Computed values

Within SevenNet-0 (machine-learned potential), a neutral phosphorus vacancy (V<sub>P</sub>) (next to 1 Ga and 3 In) in In<sub>2</sub>Ga<sub>4</sub>P<sub>3</sub>Sb<sub>3</sub> (space group #156) (48-atom cell, from the pure elements) is found to have a formation energy E<sub>f</sub> of 1.6 eV.
Within r²SCAN, a neutral germanium vacancy (V<sub>Ge</sub>) (next to 6 Ge, 2 Nb, 3 Si and 3 Ti) in TiSiNbGe<sub>3</sub> (space group #5) (36-atom cell) is found to have a mean outward relaxation of the nearest neighbours around the defect of -0.060 Å and a maximum host-atom displacement of 0.243 Å.
Within GGA-PBEsol, a film, in (110) orientation, of ScPtAgIn (about 12 Å thick) (remark: doubtful) is found to have an electronic DOS in a window of about ±0.2 eV centered on the Fermi energy of 0.506 states/eV per atom.
Within r²SCAN, the (100) facet of CaCo<sub>2</sub>P<sub>2</sub> (space group #129) (11.5 Å film) is found to have a work function of 3.8 eV.
Within PET-MAD-S 1.6 (machine-learned potential), ZrTi2C3 (space group I4/mmm) is found to have a heat of formation of -1.0 eV atom⁻¹.
Chromium incorporated on the titanium sublattice (Cr<sub>Ti</sub>) in HfZr<sub>2</sub>TiN<sub>4</sub> (space group #187) (1 in 4) was studied in r2SCAN+rVV10 (remark: doubtful: the cells may be in different spin or electronic states, so their differences needn't come from the stated change), where its electronic DOS in a window of about ±0.4 eV centered on the Fermi energy equals 0.259 states/eV per atom.
A 2D sheet of HfS<sub>2</sub> (space group #166) (1 layer) was studied in r2SCAN+D3(BJ), where its conduction-band effective mass equals 0.45 m_0.
Within LDA, a neutral I vacancy (next to 1 K, 3 Rb and 2 Tl) in Rb2KTlI4 (space group P2/m) (32-atom cell, from the pure elements) (remark: doubtful: it includes the strain energy of another functional's geometry) is found to have a formation energy E<sub>f</sub> of 3.8 eV.
Within r2SCAN+rVV10, TlCuSe (space group #129) (remark: doubtful: the gap is so narrow that the bands may be crossed or inverted) is found to have a theoretical lowest direct band-gap energy E<sub>dir</sub> of 0.936 eV.
Within r2SCAN+rVV10, Mn substituting for Fe (site 2 of 2) in CaFe2BiO6 (space group R3) (25% Mn) is found to have an electronic DOS in a window of about ±0.4 eV centered on the Fermi energy of 0.155 states/eV per atom, a DOS spin polarization near E<sub>F</sub> of 30.15 %, a net spin magnetic moment per cell of 17 μB and a max. atomic spin moment m<sub>s</sub> of 3.849 μB.
Within HSE12s, the (110) facet of Pd<sub>3</sub>CuIn<sub>2</sub> (space group #123) (4.6 Å film) (remark: doubtful: it includes the strain energy of another functional's geometry) is found to have a surface energy σ of 0.9 J/m2.
Within GGA-PBEsol, Hf6MnVN2 (space group Amm2) is found to have a heat of formation of -0.7 eV atom⁻¹.